{"formula": "monolayer SiSe in the SnS structure", "case": "relaxed from a polar start", "xc": "GGA-PBEsol", "remark": "not checked against measurements; the polarization's branch is taken from another method; another form is lower than the polar one", "in-plane 2D polarization [pC/m]": 372, "effective charge of a metal atom over its polar displacement [e]": 6.2}
{"formula": "monolayer Ge₂STe in the SnS structure, Ge and S on top, Ge and Te at the bottom", "case": "relaxed from a polar start", "xc": "r2SCAN+rVV10", "remark": "not checked against measurements; the polarization's branch is taken from another method; another form is lower than the polar one", "in-plane 2D polarization [pC/m]": 463, "effective charge of a metal atom over its polar displacement [e]": 4.8}